DFT results

| compound | space group | method | magnetization M [μB/atom] |
|---|---|---|---|
| Zn2Rh4CoHf | #123 | r2SCAN meta-GGA | 0.00 |